[SevenNet-l3i5 (machine-learned potential)] AlSb2Ti6 in #189 (remark: doubtful: it relaxed to a cell whose proportions differ from the given one's by over 8%): polycrystalline shear modulus in the Voigt-Reuss-Hill approximation = 22.67 GPa, Young's modulus (Voigt–Reuss–Hill average) = 63.85 GPa, elastic constant C11 = 144.1 GPa, elastic constant C12 = 120.9 GPa, elastic constant C13 = 104.4 GPa, elastic constant C33 = 118.2 GPa
[PET-OMat-S+D3(BJ) (machine-learned potential)] Ag2HgO4 in #88: polycrystalline shear modulus in the Voigt-Reuss-Hill approximation = 30.04 GPa, Young's modulus (Voigt–Reuss–Hill average) = 81.84 GPa, elastic constant C11 = 146.0 GPa, elastic constant C12 = 78.87 GPa, elastic constant C13 = 70.83 GPa, elastic constant C33 = 158.5 GPa
[PET-OMAD-S (machine-learned potential)] Cu4GaLa in #65: polycrystalline shear modulus in the Voigt-Reuss-Hill approximation = 29.05 GPa, Young's modulus (Voigt–Reuss–Hill average) = 79.20 GPa, Poisson's ratio from the Hill-averaged bulk and shear moduli = 0.363, isotropic aggregate V_P = 4.079 km/s, aggregate shear-wave velocity V_S = 1.890 km/s, Debye temperature (elastic) = 252.9 K
[SevenNet-l3i5 (machine-learned potential)] CuRuZnZr in #47 (remark: doubtful: it relaxed to a cell whose proportions differ from the given one's by over 8%): polycrystalline shear modulus in the Voigt-Reuss-Hill approximation = 38.44 GPa, Young's modulus (Voigt–Reuss–Hill average) = 106.0 GPa, Poisson's ratio from the Hill-averaged bulk and shear moduli = 0.379, isotropic aggregate V_P = 4.822 km/s, aggregate shear-wave velocity V_S = 2.127 km/s, Debye temperature (elastic) = 285.5 K
[PET-MAD-S 1.6 (machine-learned potential)] sodium hexafluorostannate in #162: polycrystalline shear modulus in the Voigt-Reuss-Hill approximation = 25.03 GPa, Young's modulus (Voigt–Reuss–Hill average) = 64.23 GPa, elastic constant C11 = 71.09 GPa, elastic constant C12 = 30.13 GPa, elastic constant C13 = 41.89 GPa, elastic constant C33 = 78.76 GPa
[PET-OMat-S (machine-learned potential)] BiBr6InK2 in #146: polycrystalline shear modulus in the Voigt-Reuss-Hill approximation = 4.79 GPa, Young's modulus (Voigt–Reuss–Hill average) = 12.82 GPa, elastic constant C11 = 21.46 GPa, elastic constant C12 = 11.62 GPa, elastic constant C13 = 10.62 GPa, elastic constant C33 = 14.32 GPa
[PET-MAD-S 1.6 (machine-learned potential)] BiS2Sc in #1 (remark: doubtful): polycrystalline shear modulus in the Voigt-Reuss-Hill approximation = 15.83 GPa, Young's modulus (Voigt–Reuss–Hill average) = 41.63 GPa, Poisson's ratio from the Hill-averaged bulk and shear moduli = 0.315, isotropic aggregate V_P = 3.380 km/s, aggregate shear-wave velocity V_S = 1.758 km/s, Debye temperature (elastic) = 198.3 K
[HSE06] BaBr6Ni in #166: polycrystalline shear modulus in the Voigt-Reuss-Hill approximation = 5.35 GPa, Young's modulus (Voigt–Reuss–Hill average) = 13.64 GPa, elastic constant C11 = 8.66 GPa, elastic constant C12 = 4.72 GPa, elastic constant C13 = 10.46 GPa, elastic constant C33 = 56.54 GPa
[r2SCAN] AuInS2 in #166: polycrystalline shear modulus in the Voigt-Reuss-Hill approximation = 16.01 GPa, Young's modulus (Voigt–Reuss–Hill average) = 44.58 GPa, elastic constant C11 = 80.93 GPa, elastic constant C12 = 36.75 GPa, elastic constant C13 = 55.15 GPa
[PBEsol] Cs4CuO2RbS in #123: polycrystalline shear modulus in the Voigt-Reuss-Hill approximation = 7.93 GPa, Young's modulus (Voigt–Reuss–Hill average) = 21.33 GPa, elastic constant C11 = 39.14 GPa, elastic constant C12 = 10.04 GPa, elastic constant C13 = 14.95 GPa
[MACE-MPA-0 (machine-learned potential)] HfN4V3 in #25: polycrystalline shear modulus in the Voigt-Reuss-Hill approximation = 127.8 GPa, Young's modulus (Voigt–Reuss–Hill average) = 329.1 GPa, Poisson's ratio from the Hill-averaged bulk and shear moduli = 0.288, isotropic aggregate V_P = 7.062 km/s, aggregate shear-wave velocity V_S = 3.856 km/s, Debye temperature (elastic) = 607.6 K
[PET-OMAD-S+D3(BJ) (machine-learned potential)] Ca2Cl2S in #164: polycrystalline shear modulus in the Voigt-Reuss-Hill approximation = 18.05 GPa, Young's modulus (Voigt–Reuss–Hill average) = 45.40 GPa, elastic constant C11 = 72.48 GPa, elastic constant C12 = 22.82 GPa, elastic constant C13 = 19.11 GPa, elastic constant C33 = 34.15 GPa
[MACE-MPA-0 (machine-learned potential)] GeIKO6 in #149: polycrystalline shear modulus in the Voigt-Reuss-Hill approximation = 25.68 GPa, Young's modulus (Voigt–Reuss–Hill average) = 65.58 GPa, elastic constant C11 = 168.7 GPa, elastic constant C12 = 68.45 GPa, elastic constant C13 = 18.08 GPa, elastic constant C33 = 35.92 GPa
[PBEsol] Ga3In3P4Sb2 in #156: polycrystalline shear modulus in the Voigt-Reuss-Hill approximation = 31.86 GPa, Young's modulus (Voigt–Reuss–Hill average) = 81.43 GPa, elastic constant C11 = 108.0 GPa, elastic constant C12 = 38.31 GPa, elastic constant C13 = 33.03 GPa, elastic constant C33 = 125.9 GPa
[PET-OMAD-S (machine-learned potential)] TaNb4 in I4/mmm: polycrystalline shear modulus in the Voigt-Reuss-Hill approximation = 21.44 GPa, Young's modulus (Voigt–Reuss–Hill average) = 61.44 GPa, elastic constant C11 = 194.2 GPa, elastic constant C12 = 130.9 GPa, elastic constant C13 = 131.8 GPa, elastic constant C33 = 195.8 GPa
[PBEsol] GaInK2O4 in #10: polycrystalline shear modulus in the Voigt-Reuss-Hill approximation = 54.60 GPa, Young's modulus (Voigt–Reuss–Hill average) = 139.8 GPa, Poisson's ratio from the Hill-averaged bulk and shear moduli = 0.280, isotropic aggregate V_P = 5.910 km/s, aggregate shear-wave velocity V_S = 3.265 km/s
[PET-MAD-S 1.6 (machine-learned potential)] double perovskite CaF6He2Zr: polycrystalline shear modulus in the Voigt-Reuss-Hill approximation = 15.69 GPa, Young's modulus (Voigt–Reuss–Hill average) = 42.81 GPa, elastic constant C11 = 135.0 GPa, elastic constant C12 = 11.48 GPa, elastic constant C44 = 3.01 GPa, Poisson's ratio from the Hill-averaged bulk and shear moduli = 0.364
[SevenNet-l3i5 (machine-learned potential)] Nb3Ru4Cu in I4/mmm: polycrystalline shear modulus in the Voigt-Reuss-Hill approximation = 44.94 GPa, Young's modulus (Voigt–Reuss–Hill average) = 126.6 GPa, elastic constant C11 = 333.7 GPa, elastic constant C12 = 163.6 GPa, elastic constant C13 = 216.7 GPa, elastic constant C33 = 238.6 GPa
[SevenNet-l3i5 (machine-learned potential)] BiGaO2S in #99: polycrystalline shear modulus in the Voigt-Reuss-Hill approximation = 35.81 GPa, Young's modulus (Voigt–Reuss–Hill average) = 94.27 GPa, elastic constant C11 = 143.7 GPa, elastic constant C12 = 98.59 GPa, elastic constant C13 = 46.94 GPa, elastic constant C33 = 118.1 GPa
[PBEsol] LiSSeY in #160: polycrystalline shear modulus in the Voigt-Reuss-Hill approximation = 29.23 GPa, Young's modulus (Voigt–Reuss–Hill average) = 73.02 GPa, elastic constant C11 = 107.7 GPa, elastic constant C12 = 31.02 GPa, elastic constant C13 = 24.27 GPa
[PBEsol] SSeSi in #24: polycrystalline shear modulus in the Voigt-Reuss-Hill approximation = 17.32 GPa, Young's modulus (Voigt–Reuss–Hill average) = 42.09 GPa, Poisson's ratio from the Hill-averaged bulk and shear moduli = 0.215, isotropic aggregate V_P = 3.825 km/s, aggregate shear-wave velocity V_S = 2.304 km/s
[PET-OMat-S (machine-learned potential)] Cd2P4SiSn in #82: polycrystalline shear modulus in the Voigt-Reuss-Hill approximation = 33.05 GPa, Young's modulus (Voigt–Reuss–Hill average) = 84.39 GPa, elastic constant C11 = 93.69 GPa, elastic constant C12 = 45.29 GPa, elastic constant C13 = 50.08 GPa, elastic constant C33 = 88.18 GPa
[MACE-MPA-0 (machine-learned potential)] Au2CsO4Rb in #38: polycrystalline shear modulus in the Voigt-Reuss-Hill approximation = 14.90 GPa, Young's modulus (Voigt–Reuss–Hill average) = 39.03 GPa, highest phonon frequency at q = 0 for the cell used in the calculation = 572.0 cm-1, energy of mixing ΔE_mix (reference states: RbAuO2 and CsAuO2, both in space group Cmcm) = 4.918 meV atom⁻¹, Poisson's ratio from the Hill-averaged bulk and shear moduli = 0.309, isotropic aggregate V_P = 3.048 km/s
[PET-OMAD-S (machine-learned potential)] AlB8Mg3 in #191: polycrystalline shear modulus in the Voigt-Reuss-Hill approximation = 122.7 GPa, Young's modulus (Voigt–Reuss–Hill average) = 292.1 GPa, elastic constant C11 = 472.5 GPa, elastic constant C12 = 60.88 GPa, elastic constant C13 = 9.31 GPa, elastic constant C33 = 340.5 GPa